Simulation summary

| crystal | symmetry | method | remark | bulk over shear modulus | longitudinal sound speed [km/s] | transverse sound speed [km/s] | mean sound speed [km/s] | Debye temperature [K] | minimum lattice thermal conductivity [W/(m K)] |
|---|---|---|---|---|---|---|---|---|---|
| Co6CrV | P-6m2 | r2SCAN | metallic, and in good metals electrons carry most of the heat | 1.52 | 6.26 | 3.70 | 4.10 | 550 | 1.5 |
| Pd6HfMg | P4/mmm | r2SCAN | metallic, and in good metals electrons carry most of the heat | 2.70 | 4.63 | 2.31 | 2.59 | 309 | 0.83 |